Formula  Symmetry  Case  Functional  Remark  Result
RuSi  Pm-3m  free-standing 1.44 nm thick (110) film, 7 atomic layers, 300 K, current along [001]  r2SCAN  not checked against measurements  ballistic conductance per width (Fermi level shifted by -0.2 eV) 12.8 G₀/nm; ballistic conductance per width (Fermi level shifted by -0.1 eV) 13.0 G₀/nm; ballistic conductance per width (Fermi level shifted by +0.1 eV) 12.2 G₀/nm; ballistic conductance per width (Fermi level shifted by +0.2 eV) 11.7 G₀/nm
bare (0001) surface of β-Si3N4  -  band of the N-C stretch of CH3 bonded to N (mixed with the C-C stretch of CH3 bonded to C; the lower in wavenumber of 2 such; one mode per cell) at the reacting site after the step Hf(NEtMe)4 → Hf(NEtMe)3* + NEtMe*, 1.5 nm² supercell  r2SCAN+rVV10  not checked against measurements; the product may have lower forms  infrared intensity (per cell, field normal to the surface) 0.7 km/mol